Computed values

r2SCAN meta-GGA gives ScPdAl intermetallic (Pnma, #62) a ρλ product along the least favorable axis of 27.0 ×10⁻¹⁶ Ω m².

r2SCAN meta-GGA gives Ti5Pd4Cu intermetallic (Pmmm, #47) a ρλ product along the least favorable axis of 22.6 ×10⁻¹⁶ Ω m².

r2SCAN meta-GGA gives Pt2Ga intermetallic (Pmma, #51) a ρλ product along the least favorable axis of 78.6 ×10⁻¹⁶ Ω m².

r2SCAN meta-GGA predicts that Ti12CuIn3 intermetallic (P4/mmm, #123) has a ρλ product along the least favorable axis of 43.3 ×10⁻¹⁶ Ω m² and a degree of spin polarization of the current of 16 %.

r2SCAN meta-GGA gives silver lead iridium oxide (AgPb2IrO6) (R3, #146) a ρλ product along the least favorable axis of 217 ×10⁻¹⁶ Ω m².

r2SCAN meta-GGA gives CoNiZnAl intermetallic (P4mm, #99) a ρλ product along the least favorable axis of 24.7 ×10⁻¹⁶ Ω m².

r2SCAN meta-GGA gives Ru2ZrSn intermetallic (P4/mmm, #123) a ρλ product along the least favorable axis of 249 ×10⁻¹⁶ Ω m².

r2SCAN meta-GGA gives Ca2RhZn intermetallic (Amm2, #38) a ρλ product along the least favorable axis of 31.8 ×10⁻¹⁶ Ω m².

r2SCAN meta-GGA gives Ni2NbAl intermetallic (P63/mmc, #194) a ρλ product along the least favorable axis of 30.8 ×10⁻¹⁶ Ω m² and a degree of spin polarization of the current of 20 %.

r2SCAN meta-GGA gives neodymium iridium boride (NdIr2B2) (Fddd, #70) a ρλ product along the least favorable axis of 22.2 ×10⁻¹⁶ Ω m².

r2SCAN meta-GGA gives Sc4HfPd5 intermetallic (P4/mmm, #123) a ρλ product along the least favorable axis of 11.2 ×10⁻¹⁶ Ω m².

r2SCAN meta-GGA gives ScIrB4 (Pbam) a ρλ product along the least favorable axis of 24.2 ×10⁻¹⁶ Ω m².

r2SCAN meta-GGA predicts that La4PdZn3 (P4/mmm) has a ρλ product along the least favorable axis of 26.9 ×10⁻¹⁶ Ω m².

r2SCAN meta-GGA predicts that scandium zirconium tin nitride (Sc3ZrSn2N2) (P3m1, #156) has a ρλ product along the least favorable axis of 50.4 ×10⁻¹⁶ Ω m².

r2SCAN meta-GGA predicts that zirconium chromium silicide (Zr2CrSi2) (C2/m, #12) has a ρλ product along the least favorable axis of 60.5 ×10⁻¹⁶ Ω m².

r2SCAN+rVV10 gives PtAu2In2Bi2 intermetallic (C2/m, #12) a ρλ product along the least favorable axis of 23.9 ×10⁻¹⁶ Ω m².

r2SCAN+rVV10 gives CaYbPBr (R3m, #160) a ρλ product along the least favorable axis of 234 ×10⁻¹⁶ Ω m².

r2SCAN meta-GGA predicts that Ti6GaSn2 (P-62m) has a ρλ product along the least favorable axis of 46.9 ×10⁻¹⁶ Ω m².

r2SCAN meta-GGA gives Sr2NiRh3Sb4 (P-4m2) a ρλ product along the least favorable axis of 39.5 ×10⁻¹⁶ Ω m².

r2SCAN meta-GGA gives Nb2CrRu intermetallic (P4/mmm, #123) a ρλ product along the least favorable axis of 17.7 ×10⁻¹⁶ Ω m².

r2SCAN meta-GGA predicts that uranium nickel copper silicide (U2Ni3CuSi4) (P-4m2, #115) has a ρλ product along the least favorable axis of 40.5 ×10⁻¹⁶ Ω m².

r2SCAN meta-GGA gives Ba2Pt3AgGa4 intermetallic (P-4m2, #115) a ρλ product along the least favorable axis of 40.9 ×10⁻¹⁶ Ω m².

r2SCAN meta-GGA gives calcium gold silicide (CaAuSi2) (P21/m, #11) a ρλ product along the least favorable axis of 70.2 ×10⁻¹⁶ Ω m².

r2SCAN meta-GGA predicts that La2Zn3Ga5 (P-4m2) has a ρλ product along the least favorable axis of 33.5 ×10⁻¹⁶ Ω m².

r2SCAN meta-GGA predicts that LaAu9Sn2 intermetallic (R-3m, #166) has a ρλ product along the least favorable axis of 21.1 ×10⁻¹⁶ Ω m².

r2SCAN meta-GGA predicts that BaSr3Ag4 intermetallic (Pm, #6) has a ρλ product along the least favorable axis of 33.3 ×10⁻¹⁶ Ω m².

r2SCAN meta-GGA predicts that Ca4MgAu intermetallic (C2/c, #15) has a ρλ product along the least favorable axis of 23.5 ×10⁻¹⁶ Ω m².

r2SCAN+rVV10 gives CaInGaBi intermetallic (Pmmm, #47) a ρλ product along the least favorable axis of 13.7 ×10⁻¹⁶ Ω m².

r2SCAN meta-GGA predicts that strontium palladium silver antimonide (Sr2Pd3AgSb4) (P-4m2, #115) has a ρλ product along the least favorable axis of 29.9 ×10⁻¹⁶ Ω m².

r2SCAN+rVV10 gives Sr2NiGe (R3m) a ρλ product along the least favorable axis of 115 ×10⁻¹⁶ Ω m².

r2SCAN meta-GGA predicts that niobium vanadium boride (Nb2VB4) (Immm, #71) has a ρλ product along the least favorable axis of 13.1 ×10⁻¹⁶ Ω m².

r2SCAN+rVV10 predicts that tin bismuth antimonide (SnBiSb) (P3m1, #156) has a ρλ product along the least favorable axis of 8.17 ×10⁻¹⁶ Ω m².